Formula & Space group & Case & Theory & Remark & Defect formation energy [eV] \\
\hline
strontium iron aluminum oxide (Sr2FeAlO6) & P4/mmm & V_Al[0] center, relative to the pure elements, supercell of 40 atoms & PBEsol & - & 11.9 \\
titanium tantalum niobium carbide (Ti2TaNbC4) & Pmmm & V_C[0] center (next to 2 Nb, 2 Ta and 2 Ti), relative to the pure elements, supercell of 32 atoms & PET-OMat-S (machine-learned potential) & - & 0.6 \\
intermetallic La2Cu3ZnAl4 & P-4m2 & V_La[0] center, relative to the pure elements, supercell of 30 atoms & r2SCAN+rVV10+SOC & doubtful: it includes the strain energy of another functional's geometry & 4.5 \\
K3TiNb2O9 & P-3m1 & neutral O vacancy (next to 2 Nb), 30-atom cell, from the pure elements & HSE06 & doubtful: it includes the strain energy of another functional's geometry & -1.8 \\
ordered Hf2Sn0.5Ge0.5 & P4/mcc & V_Hf[0] center, relative to the pure elements, supercell of 24 atoms & PET-MAD-S 1.6 (machine-learned potential) & - & 3.0 \\
intermetallic Sr3Ag8In3 & C2/m & V_In[0] center (next to 6 Ag and 2 In), relative to the pure elements, supercell of 28 atoms & LDA & doubtful: it includes the strain energy of another functional's geometry & 1.6 \\
HfNbIn & I4mm & neutral Nb-on-In antisite, 27-atom cell, from the pure elements & PBEsol & - & 0.1 \\
lead hafnium oxide (PbHfO3) & R3m & V_Pb[0] center, relative to the pure elements, supercell of 35 atoms & LDA & doubtful: it includes the strain energy of another functional's geometry & 5.1 \\
ZrTi3Sb2P2 & P3m1 & Sb_P[0] center (next to 6 Ti), relative to the pure elements, supercell of 32 atoms & PBEsol & - & 2.3 \\
Ca4Au3Sb & I4/mmm & neutral Sb vacancy, 32-atom cell, from the pure elements & PET-MAD-S 1.6 (machine-learned potential) & - & 2.4 \\
ordered InCl0.25I0.75 & Cmmm & V_In[0] center (next to 2 Cl and 4 I), relative to the pure elements, supercell of 32 atoms & r2SCAN+rVV10 & doubtful: the cell's symmetry or starting geometry may have kept it from a lower structure & 0.5 \\
intermetallic Yb5Cu2Cd & I4/mcm & V_Cd[0] center, relative to the pure elements, supercell of 32 atoms & PET-OMat-S (machine-learned potential) & doubtful: it relaxed to a cell whose proportions differ from the given one's by over 8% & 1.8 \\
intermetallic SrPtAl6 & P4/mmm & V_Al[0] center (5-fold site), relative to the pure elements, supercell of 32 atoms & SCAN+rVV10 & doubtful: it includes the strain energy of another functional's geometry & 1.4 \\
zirconium iron silicide (Zr2FeSi2) & C2/m & V_Fe[0] center, relative to the pure elements, supercell of 30 atoms & SevenNet-l3i5 (machine-learned potential) & - & 1.6 \\
Zr4TiZn & Cmmm & neutral Ti-on-Zn antisite, 36-atom cell, from the pure elements & HSE06 & doubtful: it includes the strain energy of another functional's geometry & 0.5 \\
RhZn7 & Fm-3m & neutral Zn vacancy (next to 12 Zn), 32-atom cell, Rh-rich & mBEEF & doubtful: it includes the strain energy of another functional's geometry & -0.4 \\